DFT results

compound & system & method & remark & result \\
\hline
hydrolysis of the Ge–Si bond in the SiGe cluster model Ge(SiH$_{3}$)$_{2}$(OH)-SiH$_{3}$ by H2O in aqueous solution & direct reaction in pure water with no adduct, 3 more waters included explicitly, alternative to the lowest route found & ωB97M-V/C-PCM//B3LYP-D4 & this method missed its lab check; ωB97M-V's barriers for Ge and SiGe are far above those from measured etch rates & Gibbs energy barrier at 25 °C (largest rise from the reactants or any minimum reached first) 173.5 kJ/mol \\
the aqueous cleavage of the Ge-S bond of GeH2(OH)-SGeH3 (a cluster model of GeS2) by water & 3 further explicit waters, in pure water, an alternative to the lowest path found, direct path with no adduct & LC-ωPBE-D3(BJ)/SMD//B3LYP-D4 & this method missed its lab check & Gibbs energy barrier at 25 °C (largest rise from the reactants or any minimum reached first) 105.1 kJ/mol \\
aqueous cleavage of the Si-Si bond of Si(SiH3)(PH2)(OH)-SiH3 (a cluster model of silicon with phosphorus) by HF2⁻ & 1 M etchant, 3 more waters treated explicitly, associative channel, distinct from the lowest-lying path found & PBE0-D3(BJ)/SMD//B3LYP-D4 & this method missed its lab check & Gibbs energy barrier at 25 °C (largest rise from the reactants or any minimum reached first) 78.0 kJ/mol \\
the aqueous oxidation of the Si-Si bond of Si(SiH3)2(OH)-SiH3 (a cluster model of silicon) by H2O2 with F⁻ & 3 further explicit waters, etchant at 1 mol/L, its parts already together, multistep oxidation & ωB97M-V/SMD//B3LYP-D4 & this method missed its lab check & Gibbs energy barrier at 25 °C (largest rise from the reactants or any minimum reached first) 78.0 kJ/mol; log10 of the Eyring rate per bond in s⁻¹ (25 °C, 1 mol/L of preassociated etchant) -0.9 \\